Calculated properties

Formula & Space group & Case & Functional & Remark & Result \\
\hline
surface-bound CH$_{3}$C(CH$_{2}$)CH$_{2}$ on aluminum-terminated Al$_{3}$Ta(110) & - & - & RPBE//rev-vdW-DF2 & the same calculation in rev-vdW-DF2 missed its lab check & formation energy (against CH4(g) and H2(g)) 3.74 eV \\
LaCoGe3 & I4mm & r2SCAN structure & HSE06 + Boltzmann transport with a constant mean free path & not checked against measurements & transverse orbital magnetoresistance Δρ/ρ (averaged over three axes, with field times mean free path at 100 T nm) 0.69 %; transverse orbital magnetoresistance Δρ/ρ (averaged over three axes, with field times mean free path at 1000 T nm) 31 %; longitudinal orbital magnetoresistance Δρ/ρ (averaged over three axes, with field times mean free path at 100 T nm) 0.24 %; longitudinal orbital magnetoresistance Δρ/ρ (averaged over three axes, with field times mean free path at 1000 T nm) 8.4 % \\
amorphous HfO2 with 6.7 OH per nm² & - & reaction [C6H5S]* + HfCp(NMe2)3 → NMe2* + [C6H5S]Hf(C5H5)(NMe2)2 (HfCp(NMe2)3 = (cyclopentadienyl)tris(dimethylamido)hafnium) at a full inhibitor layer of benzenethiol (bound by PhSH + OH* → C6H5S* + H2O; 4.2 per nm²), less one molecule per cell,, 1.19 nm² cell, gas at 10 Pa & transition-state theory on optB88-vdW//r²SCAN+rVV10 & not checked against measurements; from a constrained structure, not a true saddle; one patch of a glass that a learned potential made; with estimated vibrations & log10 of the net rate per site in s⁻¹, ignoring competing reactions (150 °C) -13.6; log10 of the net rate per site in s⁻¹, ignoring competing reactions (250 °C) -12.4; log10 of the net rate per site in s⁻¹, ignoring competing reactions (350 °C) -11.6 \\
single He atom interacting with a perfect free-standing monolayer of 1H-WSe$_{2}$ & - & - & transition-state theory on rev-vdW-DF2 on r²SCAN+rVV10 geometries & not checked against measurements; the top may be in a higher spin state; rough, by a factor of ten or more; no tunnelling & log10 of the rate of crossing the barrier through the sheet in s⁻¹ (per opening, from the gas at 1 bar, 25 °C) -77.7; log10 of the rate of crossing the barrier through the sheet in s⁻¹ (per opening, from the gas at 1 bar, 400 °C) -30.7 \\
an isolated pair of neutral Ne and W atoms & - & lowest electronic state found, relative to the separate atoms & scalar-relativistic Hartree-Fock & not checked against measurements; lacks spin-orbit coupling, which matters here & interaction energy (0.8 Å apart) 198.5 eV; interaction energy (0.9 Å apart) 124.4 eV; interaction energy (1 Å apart) 81.07 eV; interaction energy (1.1 Å apart) 54.15 eV; interaction energy (1.2 Å apart) 36.43 eV; interaction energy (1.3 Å apart) 23.76 eV \\
gas-phase dissociation SnCpCl3⁺ → SnCl3⁺ + Cp & - & - & ωB97M-V//ωB97X-D3(BJ) & not checked against measurements & dissociation energy at 0 K 2.36 eV \\
InGaZnO$_{4}$ (amorphous, quench rate = 270 K/ps) & - & Ga atom (bonded to 4 O; 3.69 Å from the defect) at interstitial H (charge -1; as a hydroxyl; nearest metals Ga at 2.3 Å, Ga at 2.6 Å, In at 2.9 Å, Ga at 2.9 Å and Zn at 3.0 Å) & DFT-r2SCAN & not checked against measurements; a learned potential made the glass; metals trap two of the electrons, and in HSE06 such forms are almost never as stable as charge +1; includes a lasting rearrangement of the glass; without the cell's charged background, about 0.2 eV higher per unit of positive charge; with the core hole its sign may differ & initial-state Ga 1s binding-energy shift (relative to its element's mean in the defect-free film) 0.15 eV; initial-state Ga 1s binding-energy shift (relative to the same atom without the defect) -0.08 eV \\
oxygen vacancy in amorphous In–Ga–Zn–O (In:Ga:Zn = 4:2:3) & - & 168-atom sample no. 5 & DD-PBE0 + transition-state theory with r²SCAN prefactors & a learned potential made the glass; not checked against measurements & log10 of the defect's diffusivity in cm²/s (at 100 °C, Fermi level at the conduction band minimum, with trapping at charge 0) -24.2; log10 of the defect's diffusivity in cm²/s (at 200 °C, Fermi level at the conduction band minimum, with trapping at charge 0) -19.1; log10 of the defect's diffusivity in cm²/s (at 300 °C, Fermi level at the conduction band minimum, with trapping at charge 0) -15.8; log10 of the defect's diffusivity in cm²/s (at 400 °C, Fermi level at the conduction band minimum, with trapping at charge 0) -13.5 \\
gas-phase ion-pair formation e⁻ + In(hmds) → In⁺ + hmds⁻ + e⁻ & - & hmds: bis(trimethylsilyl)amido & r²SCAN-D4//ωB97X-D3(BJ) & not checked against measurements & thermochemical threshold energy at 0 K 6.82 eV \\
free pair of neutral helium and calcium atoms & - & lowest electronic state found, relative to the separate atoms & scalar-relativistic LDA & not checked against measurements & interaction energy (0.05 Å apart) 8185.9 eV; interaction energy (0.07 Å apart) 5227.0 eV; interaction energy (0.1 Å apart) 3118.8 eV; interaction energy (0.125 Å apart) 2207.8 eV; interaction energy (0.15 Å apart) 1647.1 eV; interaction energy (0.2 Å apart) 1016.6 eV \\
Rh(111) with one Rh atom 4.3 Å below the surface replaced by Ti & - & - & rev-vdW-DF2 & - & height of Ti above the clean surface's top atoms -4.33 Å; displacement of Ti from the lattice site 0.01 Å; distance from Ti to the nearest Rh 2.66 Å; Bader charge of Ti 1.40 e; largest displacement of a host atom 0.04 Å \\
fragmentation of gaseous RuO$_{2}$F$_{2}$⁺ to RuO$_{2}$F⁺ and a neutral F atom & - & - & ωB97M-V//ωB97X-D3(BJ) & not checked against measurements; the double hybrid and the other functionals disagree; a ground state's spin is unsure & dissociation energy at 0 K 2.89 eV \\
indium zinc oxide (amorphous, 2 In per 1 Zn) & - & H atom (neighbours In at 1.91 Å (which has 5 O), In at 1.92 Å (5 O); nearest O at 2.46 and 2.51 Å) at interstitial H (charge -1; as H on metal; nearest metals In at 1.9 Å, In at 1.9 Å, In at 3.0 Å, In at 3.1 Å and In at 3.4 Å) & HSE06 on r²SCAN geometries & such values missed their lab check, which had only other elements; a learned potential made the glass; the structure isn't a minimum in HSE06; usually not the lowest form at this charge & quadrupole coupling C_Q of ²H 0.038 MHz; field-gradient asymmetry η 0.65 \\
CH2CH adsorbed on Co(0001) & - & - & rev-vdW-DF2 & - & net Bader charge on the adsorbate -0.49 e; work function change on adsorption (one adsorbate per 0.85 nm²) -0.41 eV; highest harmonic wavenumber of the adsorbate 3052 cm-1 \\
gaseous TeEtF & - & name: ethylfluorotellurium & binary-encounter-Bethe (BEB) theory on Hartree-Fock orbitals with an ωB97M-V threshold & not checked against measurements & total electron-impact ionization cross section at 10 eV 0.472 Å²; total electron-impact ionization cross section at 12 eV 1.12 Å²; total electron-impact ionization cross section at 15 eV 2.19 Å²; total electron-impact ionization cross section at 20 eV 4.40 Å²; total electron-impact ionization cross section at 30 eV 7.71 Å²; total electron-impact ionization cross section at 50 eV 10.4 Å² \\
wurtzite GaN & P63mc & interstitial Ti, charge +3, spin 1/2, about Cs symmetry & DD-PBE0 on HSE06 geometries & - & net spin on all the Ga atoms 0.07 electrons; net spin on all the N atoms 0.10 electrons; net spin on all the Ti atoms 0.82 electrons \\
gas-phase ion-pair dissociation e⁻ + ReOCl → ReCl⁺ + O⁻ + e⁻ & - & - & CCSD(T)//ωB97X-D3(BJ) & not checked against measurements; some of this molecule's thresholds have a large triples correction; includes a large, rough spin-orbit shift & thermochemical threshold energy at 0 K 13.15 eV \\
the gas-phase dissociative electron attachment e⁻ + AlH(NMe2)2 → Al(NMe2)2⁻ + H & - & - & r²SCAN-D4//ωB97X-D3(BJ) & not checked against measurements & thermochemical threshold energy at 0 K 2.47 eV \\
5-layer stack of WSe2 in AbA BcB CbC BaB AcA stacking & - & sites lettered from the bottom, anions in capitals & rev-vdW-DF2 & not checked against measurements & lattice constant (fixed at the lone layer's) 3.299 Å; interlayer binding energy (per interface) 22.63 meV/Å²; electrostatic potential step (vacuum above minus below) -159.8 mV; out-of-plane 2D polarization (positive upward) -1.415 pC/m \\
gaseous MoO2Cl2(py) & - & name: dichlorodioxo(pyridine)molybdenum & ωB97X-D3(BJ) & - & largest Cl-Mo-N angle 168 degrees; smallest Cl-Mo-O angle 102 degrees; largest Cl-Mo-O angle 122 degrees; N-Mo-O angle 84 degrees; O-Mo-O angle 110 degrees \\
the gas-phase dissociative electron attachment e⁻ + CFClI2 → CClI2 + F⁻ & - & - & r²SCAN-D4//ωB97X-D3(BJ) & not checked against measurements & thermochemical threshold energy at 0 K 0.91 eV \\
H-covered Ge(001)-2×1, with its top layer of Si & - & reaction H* + H* → H2(g) (recombinative desorption) at the two atoms of one dimer (Si-H and Si-H), 2.56 nm² cell & HSE06-D3(BJ)//r²SCAN+rVV10 & r2SCAN+rVV10 missed its lab check on barriers & activation barrier 2.60 eV; reverse barrier (from the adsorbed products) 0.55 eV \\
aqueous Si-Ge scission with HF as the etching species (SiF$_{3}$-GeH$_{3}$ cluster for SiGe) & - & 3 further explicit waters, etchant at 1 mol/L, associative path & ωB97M-V/C-PCM//B3LYP-D4 & this method missed its lab check; a lower path may exist; ωB97M-V's barriers for Ge and SiGe are far above those from measured etch rates & Gibbs energy barrier at 25 °C (largest rise from the reactants or any minimum reached first) 95.6 kJ/mol; log10 of the Eyring rate per bond in s⁻¹ (25 °C, 1 mol/L of etchant) -4.0 \\
wurtzite Zn0.67Mg0.33O with Sn on 4.17% of the cation sites and compensating vacancies on 4.17% of the cation sites & - & stress-free, one quasi-random Zn28Mg16Sn2O48 cell, single domain & DFT (LDA) & not checked against measurements & piezoelectric constant e31 -0.47 C/m²; piezoelectric constant e15 -0.40 C/m²; piezoelectric constant e31,f of a clamped film -2.04 C/m² \\